DFT-PBEsol run on MgZr2Sn intermetallic (P4/mmm) finished: ΔEf = -0.4 eV atom⁻¹
DFT-HSE06 run on Au3Sn6BiSb2 (gold tin bismuth antimonide) (C2/m), under uniaxial strain of -0.75% in the [001] direction finished: calculated band gap Eg = 0.0 eV
PET-OMat-S (machine-learned potential) run on Na2LaBiS4 (sodium lanthanum bismuth sulfide) (P2/m) finished: volume = 25 Å³/atom
DFT-PBEsol run on SnGe2SSeTe (Cm) finished: volume = 24 Å³/atom
DFT-r2SCAN run on VMoN (P31m) finished: calculated band gap Eg = 0.0 eV
r2SCAN+SOC run on FeSi-type AlPt, [110], [001] shear strain component = +2.25% finished: D(E) averaged from about 0.2 eV below to about 0.2 eV above EF = 0.191 states/eV per atom, energy difference ΔE with respect to the unstrained lattice = 1.858 meV atom⁻¹, τ_shear = 1.819 GPa
DFT-HSE06 run on Nb5W2 (R-3m) (remark: doubtful: it includes the strain energy of another functional's geometry) finished: ΔEf = 0.0 eV atom⁻¹
DFT-PBEsol run on hexagonal zinc metatitanate finished: volume = 10 Å³/atom